Mn₂Co₃Ni₃ (P4̄m2) / GGA-PBE / enthalpy of formation: 0.01 eV atom⁻¹
Ta3NbC4 (Cmmm), Mo substituting for Ta (site 2 of 2), 1 in 12 / GGA-PBEsol / substitution energy E_sub: 1.54 eV
HfVSi (100) (P4/nmm), 5.4 Å film / DFT-LDA / density of states within about 0.2 eV of the Fermi energy: 1.057 states/eV per atom
TiN (P63/mmc), O substituting for N, 1 in 18 / GGA-PBE (remark: doubtful: it includes the strain energy of another functional's geometry) / substitution energy E_sub: -1.96 eV
Sc₄InN₅ (R3̄m), Zr on the Sc site (site 1 of 2), 25% Zr / GGA-PBE / unit-cell parameter a: 3.238 angstrom / c: 39.59 angstrom / average bond length at the dopant site (6 nearest neighbors): 2.271 angstrom / relative change in volume per atom: 1.259 %
RuAl₂ (I4/mmm), neutral antisite Al on the Ru sublattice, 27-atom cell / r²SCAN / average outward displacement of the defect's nearest neighbors: 0.022 angstrom / largest atomic shift in the host crystal: 0.049 angstrom
Cd₃HgS₂Se₂ (Cm) / GGA-PBE / volume per atom: 28.2 Å^3/atom
β-beryllia / GGA-PBEsol / calculated direct gap E_g,dir: 7.087 eV; vs lab value: BeO (P63mc): band gap = 10.6 eV
1T-HfS2 (P-3m1), sheet, 1 layer / DFT-LDA / calculated direct gap E_g,dir: 1.888 eV
GeSiN2O (P21), (001) surface, 4.8 Å film / GGA-PBEsol / E_vac − E_VBM: 6.56 eV
NbTaV₂Se₈ (P1̄) / GGA-PBEsol / density of states within about 0.4 eV of the Fermi energy: 0.600 states/eV per atom / spin polarisation near the Fermi level: 26.30 % / largest local magnetic moment (spin contribution): 1.246 μB / mixing energy relative to NbV₃Se₈ and NbTa₃Se₈ in the C2/m structure: 5.192 meV atom⁻¹
ScPb₂TaO₆ (Amm2), Cu on the Pb site, 1 in 8 / GGA-PBE (remark: doubtful: it includes the strain energy of another functional's geometry) / substitution energy E_sub: 2.38 eV
4H-elemental silver, Co on a lattice site (site 1 of 2), 1 in 36 / DFT-LDA (remark: doubtful) / substitution energy E_sub: 1.53 eV
BaSrTi₂O₆ (BST50) (R3m) / GGA-PBE / highest Γ-point phonon frequency of the simulation cell: 776.0 cm-1
Li₂Se (lithium selenide) (Immm), under +0.5% of biaxial strain in the (110) plane / HSE06@PBE / calculated max. energy gap near E_F: 3.773 eV / calculated HOMO-LUMO energy gap ΔE_HL: 3.773 eV
Hf₂Zr₄C₃N₃ (C2/m) / DFT-LDA / average distance from Zr to its 6 nearest neighbors: 2.296 angstrom / average distance from Hf to its 6 nearest neighbors: 2.265 angstrom